tetragonal LiCuU2O2Se2 (space group P-4m2) by r2SCAN → ab-plane effective electron mass 0.56 m_0, effective electron mass in the c direction 4.0 m_0
triclinic Na3Np2NbN6 (space group P-1) by r2SCAN → effective electron mass along a direction 13° from [010] 4.7 m_0, conduction-band effective mass at 21° from [101] 12 m_0, conduction-band effective mass at 14° from [10−1] 24 m_0
trigonal C2H5CuINS (space group P31c) by r2SCAN+rVV10 → ab-plane effective electron mass 0.95 m_0, effective electron mass in the c direction 1.6 m_0
orthorhombic ordered Sr0.5Ca0.5SnO3 (space group Pmn2_1) by r2SCAN → electron effective mass along [010] 0.36 m_0, electron effective mass along a 0.41 m_0, effective electron mass in the c direction 0.43 m_0
monoclinic BaGa2O4 (space group C2) by r2SCAN → electron effective mass m_e* at 22° from a 0.39 m_0, conduction-band effective mass at 7° from [101] 0.41 m_0, electron effective mass along [010] 0.46 m_0
orthorhombic Cs2AgBr2F2 (space group Cmce) by r2SCAN+rVV10 → effective electron mass in the c direction 4.9 m_0, electron effective mass along [010] 4.9 m_0, electron effective mass along a 50 m_0
TlCeTe2 (space group R-3m) by r2SCAN+rVV10 → ab-plane effective electron mass 10 m_0, effective electron mass in the c direction 38 m_0
monoclinic C6H14Mo2N2O8S4Zn (space group P2_1) by r2SCAN+rVV10 → electron effective mass along a 25 m_0
monoclinic Tl3ErSc2Se6 (space group C2/m) by r2SCAN+rVV10 → electron effective mass along a 0.78 m_0, electron effective mass along [010] 0.79 m_0, out-of-plane (⊥ ab) electron effective mass m* 6.6 m_0
monoclinic SrFeO2Cl (space group C2/m) by r2SCAN+U → electron effective mass along a 20 m_0, electron effective mass along [010] 26 m_0
monoclinic FrCu2BrCl2 (space group P2_1/m) by r2SCAN+rVV10 → electron effective mass m_e* at 2° from a 0.34 m_0, electron effective mass along [010] 0.36 m_0, electron effective mass at 2° from the normal to the ab plane 0.41 m_0
tetragonal LiLa2CuO2Te2 (space group P-4m2) by r2SCAN → ab-plane effective electron mass 1.1 m_0, effective electron mass in the c direction 0.92 m_0